[diffusion Monte Carlo on cohesion (with LDA's fixed nodes)] triclinic CaSi₂O₅: E_coh (DMC) = 6.37 eV atom⁻¹
[r2SCAN meta-GGA] MoFeSi (Pnma): modulus of rigidity = 101 GPa, Young's modulus E = 260 GPa
[r2SCAN+U] Cs2VF5 (Pnma): mean atomic volume = 18.7 A^3/atom
[r2SCAN meta-GGA] FePd₁₂Sn₃ (P4/mmm): K_0 = 171 GPa
[r2SCAN meta-GGA] Cd₃BeS₄ (I4̄2m): mean atomic volume = 22.1 A^3/atom
[HSE06 hybrid DFT] β-calcium nitride: calculated electronic band gap = 1.72 eV [observed: Ca3N2 (α, anti-bixbyite, Ia-3): band gap = 1.55 eV]
[r2SCAN+rVV10] Hg₃Ga₂S₆ (R3): magnetization M = 0.00 μB/atom
[r2SCAN+rVV10] magnesium orthovanadate (Cmce): ρ_calc = 3.55 g cm⁻³, formation energy with respect to competing phases = -30 meV atom⁻¹, atomisation energy per atom = 5.81 eV atom⁻¹ [observed: density = 3.473 g/cm³ (orthorhombic, calculated from X-ray cell)]
[r2SCAN+rVV10] RbMgI3 (P63/mmc), (10-11) surface: surface energy σ = 0.20 J/m²
[r2SCAN meta-GGA] ZrNb2C2 (Immm): ρ_calc = 7.06 g cm⁻³, formation energy with respect to competing phases = 14 meV atom⁻¹, atomisation energy per atom = 7.50 eV atom⁻¹, density of states at the Fermi energy = 0.29 per eV per atom
[r2SCAN+rVV10] AgFe₂GaTe₄ (I4̄2m), (101)-oriented surface: surface energy σ = 0.53 J/m²
[r2SCAN meta-GGA] TmCu₃Ni₄O₁₂ (Im3̄): modulus of rigidity = 101 GPa, Young's modulus E = 265 GPa
[HSE06 hybrid DFT] Mg₂TeSe (R3m): calculated min. direct gap = 2.63 eV
[r2SCAN meta-GGA] Na₂Zn₂Si₂O₇ (C222₁): K_0 = 77 GPa
[PBEsol+DMFT at 600 K with a fixed double counting] L21 Ru₂FeSn: minimum of the magnetic-ion character at the VBM and at the CBM (DMFT, 0 if gapless or if the gap is set by a wide band) = 0.00 %, mean long-time local moment on iron in dynamical mean-field theory = 2.83 μ_B
[r2SCAN+U] Tb₂NiMnO₆ (P2₁/c): ρ_calc = 8.03 g cm⁻³, formation energy with respect to competing phases = -49 meV atom⁻¹
[r2SCAN+U] pyrophanite (MnTiO3) (R-3), (0001) surface: surface energy σ = 0.92 J/m²
[DFT-LDA] Zr₅Al₃N (P6₃/mcm): modulus of rigidity = 75 GPa, Young's modulus E = 188 GPa
[r2SCAN meta-GGA] Hf₅CoSn₃ (P6₃/mcm): site magnetic moment (max.) = 1.35 μ_B, μ_0M_s = 0.05 T, Fermi-level spin polarization magnitude = 11 %, energy by which FM order is favored over the best competing order = 16 meV per magnetic atom
[r2SCAN meta-GGA] CaZnOS (P63mc), gap: HSE06, wavelength: 589, thickness: 500: calculated Kane energy parameter of the lowest vertical band-to-band transition = 6.77 eV
[r2SCAN meta-GGA] rubidium pyroselenite (P1): K_0 = 11 GPa
[r2SCANh] Ca₂V₃O₈ (C2/m): energy gap at the r²SCANh level = 1.70 eV, minimum direct gap minus fundamental gap from r2SCANh = 0.24 eV
[r2SCAN meta-GGA] Sc3SbTe3 (Pm-3m): E_f = -1.24 eV atom⁻¹
[r2SCAN meta-GGA] Fe₁₅Pt (Pm3̄m): magnetization M = 2.54 μB/atom